Compound & Space group & System & Theory & Remark & Result \\
\hline
Ag8Cu8Hg7MnGe8S32 & I-4 & - & r²SCAN & - & shear modulus μ 22 GPa; modulus of elasticity 59 GPa \\
Ru3Al2Ge & P-3m1 & (10-13) surface & r²SCAN & - & surface energy 2.36 J m⁻² \\
K2AsP2 & Fmmm & - & HSE06 & - & computed band gap Eg 1.12 eV \\
zirconium tin oxide ZrSnO3 & R-3 & interstitial Ag & the study of a defect in HSE06 (with r²SCAN+rVV10's lattice and size correction) & - & HSE06 donor charge transition level below the conduction band minimum 1.27 eV; acceptor transition level of the defect above the valence band maximum (HSE06) 1.84 eV; HSE06 ionization energy of the deepest defect level, measured from the nearer band edge 1.27 eV \\
Nd2O2(O2) & C2/m & - & HSE06 & 4f levels left out & computed Eg (direct) 5.49 eV \\
Hf5Ge3 & P63/mcm & - & r²SCAN & - & ρ_calc 12.20 g/cm^3; formation energy ΔEcp relative to the most competing phases 7 meV/atom; E_coh 6.22 eV per atom; electronic density of states at the Fermi level N(EF) 0.37 per eV per atom \\
Ca3(BO3)2 & R-3c & - & HSE06 & - & computed Eg (direct) 6.76 eV \\
cadmium beryllium sulfide Cd3BeS4 & I-42m & As atom occupying a Cd lattice site & r²SCAN, against HSE06's band edges & - & donor level below the CBM 1.10 eV; energy of the defect's acceptor level (E_VBM = 0) 2.36 eV; deepest defect energy level (above the VBM or below the CBM, whichever is closer) 1.10 eV \\
La7Mo7O30 & R-3 & (11-20) surface & r²SCAN+U & - & anion-site hydrogen adsorption energy ΔE_ads -0.48 eV \\
intermetallic Fe2Co2Al7 & C2/m & - & r²SCAN & - & lowest formation energy of an AB + BA antisite defect pair 0.13 eV \\
intermetallic Ti8Nb2Os & C2/m & - & r²SCAN & the magnetic order is undecided & net spin moment 0.00 Bohr magnetons per atom \\
hafnium vanadium nitride HfVN2 & P63/mmc & (10-10) surface plane & r²SCAN & - & surface energy 1.54 J m⁻² \\